Computed values

| Compound | Case | Method | Remark | Ground-state q_Bader(C) [e] | Bader atomic charge q(C) in the core-hole final state, hole charge counted [e] | Increase in the adsorbate's Bader electron population with the core hole (an overestimate of the charge transfer) |
|---|---|---|---|---|---|---|
| a-SiO2 with CH3 bonded to surface Si at 4.1 groups/nm² | C atom (in CH3; bonded to 3 H, and to Si of the surface) of reacted InMe3 (split into C2H6In (on O) and CH3 (on Si)), surface coverage 0.69 nm⁻² | r²SCAN on r²SCAN+rVV10 geometries | one small patch, and a learned potential made the glass; other products may be lower | -0.73 | -1.44 | 0.21 |